## gaseous CoCl2Br, name: bromodichlorocobalt
ωB97X-D3(BJ) results
Co–Cl distance (center to ligand): 2.084 Å
distance between Co and Br: 2.222 Å
angle between the Co–Br and Co–Cl bonds: 119 degrees
θ(Cl–Co–Cl): 121 degrees

## homogeneous gas reaction CoCl₂ + CH₃ → CoCl + CH₃Cl (abstraction route)
ωB97X-D3(BJ) results
Co–Cl bond distance (reacting bond, first reactant): 2.09 Å
Mayer bond order (MBO) of the reactive Co–Cl bond in the first reactant: 1.13
Hirshfeld partial charge on the Co atom of the first reactant: 0.44 e